NaBaNbS₄ (space group I4̄) was studied in r2SCANh, where its heat of formation equals -1.60 eV per atom.
Within r²SCAN, CoHf₂N₂ (space group I4/mmm) is found to have a heat of formation of -1.56 eV per atom.